ordered GaTe<sub>0.5</sub>Se<sub>0.25</sub>S<sub>0.25</sub> [R3m] by PET-MAD-S 1.6+D3(BJ) (machine-learned potential) → elastic constant C44 10.96 GPa, Poisson's ratio (Hill average) 0.229
ordered CdS<sub>0.6</sub>Te<sub>0.4</sub> [R3m] by Stillinger-Weber (force field) → elastic constant C44 26.98 GPa, Poisson's ratio (Hill average) 0.268, longitudinal speed of sound in a polycrystal 4.045 km/s, transverse speed of sound in a polycrystal 2.277 km/s, elastic Debye temperature 247.9 K
LaZnSi3 [I-4m2] by MACE-MPA-0 (machine-learned potential) → elastic constant C44 24.17 GPa, Poisson's ratio (Hill average) 0.379, longitudinal speed of sound in a polycrystal 4.525 km/s, transverse speed of sound in a polycrystal 1.999 km/s, elastic Debye temperature 251.3 K
ordered Cd<sub>0.8</sub>Zn<sub>0.2</sub>Te [I-4m2] by PET-OMAD-S (machine-learned potential) → elastic constant C44 21.20 GPa, Poisson's ratio (Hill average) 0.338, longitudinal speed of sound in a polycrystal 3.252 km/s, transverse speed of sound in a polycrystal 1.611 km/s, elastic Debye temperature 167.9 K
Mn<sub>2</sub>Sn [I4/mmm] by r2SCAN (remark: doubtful) → elastic constant C44 69.61 GPa, Poisson's ratio (Hill average) 0.348
tetragonal GaWO4F [#129] by PET-OMat-S (machine-learned potential) → elastic constant C44 44.69 GPa, highest zone-centre vibration of the computed cell 962.8 cm⁻¹, Poisson's ratio (Hill average) 0.268, longitudinal speed of sound in a polycrystal 4.845 km/s, transverse speed of sound in a polycrystal 2.727 km/s, elastic Debye temperature 375.7 K
GaAl<sub>5</sub>SbAs<sub>5</sub> [P3m1] by SevenNet-l3i5 (machine-learned potential) → elastic constant C44 24.74 GPa, Poisson's ratio (Hill average) 0.294, Vickers hardness (empirical estimate) 4.274 GPa, longitudinal speed of sound in a polycrystal 4.976 km/s, transverse speed of sound in a polycrystal 2.686 km/s, elastic Debye temperature 306.4 K
HfMoN2 [P-6] by PET-OMAD-S (machine-learned potential) → elastic constant C44 155.8 GPa, Poisson's ratio (Hill average) 0.282, longitudinal speed of sound in a polycrystal 6.433 km/s, transverse speed of sound in a polycrystal 3.545 km/s, elastic Debye temperature 523.2 K
Ti3N4 [R-3m] by PBEsol → elastic constant C44 109.8 GPa, Poisson's ratio (Hill average) 0.362, longitudinal speed of sound in a polycrystal 8.228 km/s, transverse speed of sound in a polycrystal 3.822 km/s, elastic Debye temperature 601.2 K
ordered Cd<sub>2</sub>PdGa<sub>0.5</sub>Al<sub>0.5</sub> [P-6m2] by SevenNet-l3i5 (machine-learned potential) → elastic constant C44 11.43 GPa, Poisson's ratio (Hill average) 0.411, longitudinal speed of sound in a polycrystal 3.533 km/s, transverse speed of sound in a polycrystal 1.370 km/s, elastic Debye temperature 173.3 K
SrMgSe<sub>2</sub> [R3m] by PET-MAD-S 1.6 (machine-learned potential) → elastic constant C44 28.04 GPa, Poisson's ratio (Hill average) 0.255, longitudinal speed of sound in a polycrystal 4.575 km/s, transverse speed of sound in a polycrystal 2.625 km/s, elastic Debye temperature 295.1 K
HfZn<sub>3</sub> [Pm-3m] by optB88-vdW → elastic constant C44 68.99 GPa, Poisson's ratio (Hill average) 0.317, longitudinal speed of sound in a polycrystal 4.106 km/s, transverse speed of sound in a polycrystal 2.128 km/s, elastic Debye temperature 279.2 K
ordered In<sub>0.2</sub>Al<sub>0.8</sub>P<sub>0.8</sub>Sb<sub>0.2</sub> [R3m] by PET-OMat-S (machine-learned potential) → elastic constant C44 32.26 GPa, Poisson's ratio (Hill average) 0.275, Vickers hardness (empirical estimate) 5.388 GPa, longitudinal speed of sound in a polycrystal 5.901 km/s, transverse speed of sound in a polycrystal 3.287 km/s, elastic Debye temperature 380.2 K
TiZnAl [P-6m2] by SevenNet-l3i5 (machine-learned potential) → elastic constant C44 53.35 GPa, Poisson's ratio (Hill average) 0.357, longitudinal speed of sound in a polycrystal 6.027 km/s, transverse speed of sound in a polycrystal 2.839 km/s, elastic Debye temperature 380.4 K
Mg3Zn3S4Te2 [P3m1] by PBEsol → elastic constant C44 11.40 GPa, Poisson's ratio (Hill average) 0.351, longitudinal speed of sound in a polycrystal 4.534 km/s, transverse speed of sound in a polycrystal 2.170 km/s, elastic Debye temperature 252.6 K
Ag<sub>3</sub>NbSeTe<sub>3</sub> [R3m] by PBEsol → elastic constant C44 13.57 GPa, Poisson's ratio (Hill average) 0.343, longitudinal speed of sound in a polycrystal 3.376 km/s, transverse speed of sound in a polycrystal 1.649 km/s, elastic Debye temperature 187.2 K
Ag<sub>2</sub>HgGeSe<sub>4</sub> [I-42m] by PBEsol → elastic constant C44 21.14 GPa, Poisson's ratio (Hill average) 0.381, longitudinal speed of sound in a polycrystal 3.423 km/s, transverse speed of sound in a polycrystal 1.502 km/s, elastic Debye temperature 170.8 K
SnSi<sub>5</sub> [P3m1] by PBEsol → elastic constant C44 43.55 GPa, Poisson's ratio (Hill average) 0.256, Vickers hardness (empirical estimate) 6.938 GPa, longitudinal speed of sound in a polycrystal 6.583 km/s, transverse speed of sound in a polycrystal 3.769 km/s, elastic Debye temperature 443.7 K
ordered Ba<sub>0.25</sub>Ca<sub>0.75</sub>Se [P6<sub>3</sub>/mmc] by MACE-MPA-0 (machine-learned potential) → elastic constant C44 31.18 GPa, Poisson's ratio (Hill average) 0.243, longitudinal speed of sound in a polycrystal 4.509 km/s, transverse speed of sound in a polycrystal 2.626 km/s, elastic Debye temperature 281.9 K
AlB<sub>3</sub>P<sub>2</sub>As<sub>2</sub> [P3m1] by PET-OMat-S (machine-learned potential) → elastic constant C44 63.27 GPa, Poisson's ratio (Hill average) 0.224, Vickers hardness (empirical estimate) 11.43 GPa, longitudinal speed of sound in a polycrystal 7.435 km/s, transverse speed of sound in a polycrystal 4.437 km/s, elastic Debye temperature 597.6 K
In2TeSe [P-6m2] by rVV10 → elastic constant C44 9.86 GPa, Poisson's ratio (Hill average) 0.285
W<sub>3</sub>V<sub>2</sub>C<sub>5</sub> [P-6m2] by SevenNet-0 (machine-learned potential) → elastic constant C44 107.0 GPa, Poisson's ratio (Hill average) 0.333, longitudinal speed of sound in a polycrystal 6.311 km/s, transverse speed of sound in a polycrystal 3.159 km/s, elastic Debye temperature 488.9 K
NaGeP [P3m1] by PET-OMat-S+D3(BJ) (machine-learned potential) → elastic constant C44 16.56 GPa, Poisson's ratio (Hill average) 0.240, longitudinal speed of sound in a polycrystal 4.777 km/s, transverse speed of sound in a polycrystal 2.792 km/s, elastic Debye temperature 333.7 K
Mg<sub>2</sub>ScPd [F-43m] by PBEsol → elastic constant C44 42.38 GPa, Drude plasma energy (mean over directions) 4.221 eV, resistivity times mean free path, ρλ (mean over directions) 11.34 10⁻¹⁶ Ω m², Poisson's ratio (Hill average) 0.342, longitudinal speed of sound in a polycrystal 4.947 km/s, transverse speed of sound in a polycrystal 2.425 km/s